First-principles data

compound	symmetry	system	theory	ionisation energy [eV]
In2PAs	R3m	(11-20) surface, 8.6 Å film	r2SCAN+D3(BJ)	5.32